formula; symmetry; system; functional; remark; result
Si; Fd-3m, No. 227; interstitial H at the 90° Shockley partial, Burgers vector 1/6⟨112⟩, line along ⟨110⟩, glide plane (111), core structure: glide set, with the double-period reconstruction, one defect per 15.4 Å of line; HSE06 on r²SCAN geometries; the same calculation in r2SCAN missed its lab check; "binding energy to the dislocation in charge state +1 (positive = attractive) 0.40 eV; binding energy to the dislocation in charge state -1 (positive = attractive) 0.56 eV"
GaAs; F-43m, No. 216; Te on As's site at the Ga core of the 90° Shockley partial, Burgers vector 1/6⟨112⟩, line along ⟨110⟩, glide plane (111), core structure: glide set, with the double-period reconstruction, one defect per 16.0 Å of line; r²SCAN; "this method missed its lab check in Si; includes the potential of a charged line, which depends on the cell"; binding energy to the dislocation in charge state +1 (positive = attractive) 0.56 eV